First-principles data

## ZrSnBr6(11-20) surface [R-3, #148], 17.1 Å film
rMS-RPBEl results
remark: doubtful: it includes the strain energy of another functional's geometry
E_surf: -0.02 J m-2

## Co3Ti(1 0 0) surface [I4/mmm, #139], 5.3 Å film
SevenNet-0 (machine-learned potential) results
E_surf: 2.17 J m-2

## SrGe2(11-20) surface [R-3m, #166], 6.2 Å film
optPBE-vdW results
remark: doubtful: it includes the strain energy of another functional's geometry
E_surf: 0.68 J m-2

## RbFr4Br5(1 0 0) surface [Immm, #71], 5.1 Å film
SCAN+rVV10 results
remark: doubtful: it includes the strain energy of another functional's geometry
E_surf: 0.20 J m-2

## PtAg3Zn4 [P4/mmm], (110) surface, 8.2 Å film
PET-OMat-S (machine-learned potential) results
E_surf: 0.96 J m-2

## Fe2WV(1 1 0) surface [P4/mmm, #123], 3.9 Å film
r2SCAN meta-GGA results
remark: doubtful: it includes the strain energy of another functional's geometry
E_surf: 2.74 J m-2

## SnGaZr4C2(11-20) surface [P-6m2, #187], 8.3 Å film
r2SCAN meta-GGA results
E_surf: 2.00 J m-2

## AgBaI3(0 0 1) surface [C2/m, #12], 10.2 Å film
DFT (PBEsol) results
E_surf: 0.15 J m-2

## SnBa4P(1 0 1) surface [P4/mmm, #123], 18.2 Å film
MACE-MPA-0 (machine-learned potential) results
E_surf: 0.22 J m-2

## MoY6Sb2(10-10) surface [P-62m, #189], 14.0 Å film
DFT (PBEsol) results
E_surf: 0.98 J m-2

## UO3 [P212121], (100) surface, 10.4 Å film
DFT (PBEsol) results
E_surf: 0.70 J m-2

## Au4Si [I-42m], (110) surface, 12.0 Å film
HSEsol results
remark: doubtful: it includes the strain energy of another functional's geometry
E_surf: 1.06 J m-2